DFT results

1. Ti5Al2C2N (space group R-3m, no. 166): r2SCAN meta-GGA V/N 12.9 Å³ per atom
2. Ca2In2SeS4 (space group P-3m1, no. 164): rev-vdW-DF2 V/N 25.8 Å³ per atom
3. Nb2Ru3Zn (space group P-3m1): r2SCAN meta-GGA crystallographic density Dx 10.28 g cm⁻³, formation energy ΔEcp relative to the most competing phases -62 meV atom⁻¹, cohesive energy 5.95 eV/atom, N(EF) 0.18 per eV per atom
4. Zr2CN (space group R-3m): r2SCAN meta-GGA second-largest principal plasma energy ħω_p as a fraction of the largest 1, solar absorptance of a flat surface 42 %, light transmittance τv of a layer of thickness 10 nm under daylight illumination 71 %, localised surface plasmon Q factor (−ε1/ε2) for 800 nm light 1.892, reflectivity R(λ = 800 nm) 74 %, variation of reflectance R with polarisation at 800 nm 8 points
5. chalcopyrite CuAlSe2 (space group I-42d): ensemble Monte Carlo (on r²SCAN's valleys corrected by HSE06) maximum electron drift velocity 1.77 10⁷ cm/s, average electron velocity over the first 50 nm at 100 kV/cm 3.11 10⁷ cm/s, electron drift velocity at 100 kV/cm 0.99 10⁷ cm/s
6. RaMn2P2 (space group I4/mmm, no. 139): HSE06 hybrid DFT calculated lowest direct bandgap 1.32 eV
7. Li4CuGa3 (space group R3m, no. 160), spin-orbit: if heavy: r2SCAN meta-GGA minimum over directions of the phonon-limited resistivity ρ at 300 K (r2SCAN, with SOC correction if any) 9.13 μΩ cm, ratio of worst-direction to best-direction resistivity in r2SCAN, after any SOC correction 1.06, phonon-limited resistivity at 77 K from the Ziman formula (r2SCAN, including any spin-orbit correction) 1.32 μΩ cm, d ln ρe-ph/dT at T = 300 K (r2SCAN, SOC-corrected where applicable) 0.380 % per K, Drude relaxation time at 300 K (r2SCAN, with any spin-orbit correction) 12.3 fs, plasma frequency (r2SCAN, with any SOC correction) 6.53 eV
8. Hf3ZrO8 (space group I-42m, no. 121): r2SCAN meta-GGA shear modulus of elasticity 63 GPa, Young's modulus 171 GPa
9. ψ-Au3In2, (0001) surface plane: r²SCAN+rVV10 E_surf 0.88 J m⁻²
10. ZnCo3Fe8O16 (space group P-4m2, no. 115): derived from displacements and Berry phases for the dielectric response (r²SCAN+U) lowest polar phonon frequency 319 cm-1
11. silicon telluride (space group P-31m, no. 162): r²SCAN+rVV10 E_form 0.00 eV/atom [expt.: Si2Te3 (P-31c): formation enthalpy = -18.3 kcal/mol (mass spectrometry of vapour)]
12. kesterite Cu2ZnGeTe4, (101) surface plane: r²SCAN+rVV10 E_surf 0.55 J m⁻²
13. Sc2UO6 (space group P4_2/mnm, no. 136): HSE06 hybrid DFT calculated lowest direct bandgap 4.00 eV, crystallographic density Dx 6.12 g cm⁻³, formation energy ΔEcp relative to the most competing phases -11 meV atom⁻¹
14. Er2NCl2 (space group P-3m1, no. 164): r2SCAN meta-GGA intraband plasma energy at the r2SCAN level 3.53 eV, r2SCAN resistivity of a square wire of width 8 nm at 300 K 47.7 μΩ cm, electron-phonon resistivity at 77 K in the Ziman approximation 7.67 μΩ cm, Drude relaxation time at 300 K (r2SCAN) 7.4 fs, temperature coefficient of resistivity (TCR) due to electron-phonon scattering at 300 K, calculated with r2SCAN 0.386 % per K, maximum-to-minimum directional resistivity ratio from the r²SCAN functional 96.70
15. Pt2Mo-type MoNi2 (space group Immm), (110) surface, no spin: r²SCAN+rVV10 E_surf 2.82 J m⁻²
16. wurtzite CoO (space group P63mc): r²SCAN+U crystallographic density Dx 5.21 g cm⁻³, formation energy ΔEcp relative to the most competing phases -72 meV atom⁻¹ [expt.: CoO (phase not stated): density = 6.45 g/cm³ (cubic)]
17. Ca2LaCu6 (space group P6/mmm, no. 191): r²SCAN, for the best-conducting or the mean polarisation ħω_p of the lowest plasmon (most conductive polarisation or polarisation average) 9.03 eV
18. Sr3HoRhO6 (space group R-3c, no. 167): r²SCAN+rVV10 (remark: 4f moments left out) magnetization M 0.00 μ_B/atom
19. CaCo2Si2 (space group I4/mmm): r2SCAN meta-GGA e-ph-limited resistivity at 300 K, minimised over current direction 8.41 μΩ cm
20. Sc4P3S (space group Cmmm, no. 65): r2SCAN meta-GGA minimum over directions of the phonon-limited resistivity ρ at 300 K (r2SCAN, with SOC correction if any) 13.54 μΩ cm
21. CuPdSbS3 (space group P2_12_12_1, no. 19), temperature: 300: DFT (PBEsol) maximum directional κ_lat at T = 300 K from the phonon BTE with PBEsol force constants 3.31 W/(m·K), κl,avg (300 K, isotopically pure, BTE, PBEsol) 2.53 W/(m·K), relative contribution of four-phonon processes to the scattering of heat-carrying modes at 300 K, from the Boltzmann transport equation with the PBEsol functional 12.2 %, phonon mean free path at 50% cumulative lattice thermal conductivity at 300 K (BTE, PBEsol) 46.7 nm, κL along a at 300 K (PBEsol, phonon BTE) 1.99 W/(m·K), κph,b (300 K, PBEsol BTE) 3.31 W/(m·K)
22. Pb2Sn2As3 (space group R-3m), (10-17) surface: r²SCAN+rVV10 E_surf 0.54 J m⁻²
23. Li4TiO4 (space group Cmcm): r²SCAN, of the electrons alone, at long wavelengths birefringence δ 0.057, RI 1.762
24. ZrNbTc (space group I4mm, no. 107): phonons alone in PBEsol, at 300 K electron mean free path at 300 K 10.0 nm